DFT results

At the GGA-PBEsol level, SrRhNiBiSb in P4/nmm, No. 129 (+6.75% shear strain between [100] and [001]) shows a calculated band gap of 0.00 eV.